Calculated properties

bixbyite In₂O₃, N-on-O substitution (N_O), charge +2, spin 1/2, about C1 symmetry, nucleus: In with 5 O at 2.09 to 2.19 Å, 3.45 Å from the atom with the most spin by hybrid DFT (HSE06) => NQCC of ¹¹⁵In 291 MHz, quadrupole asymmetry parameter 0.23, atomic spin population (Voronoi partitioning) 0.000 electrons, s-projected spin magnetization within the atom's PAW sphere -0.001 electrons, d-orbital spin population in the atom's PAW sphere 0.001 electrons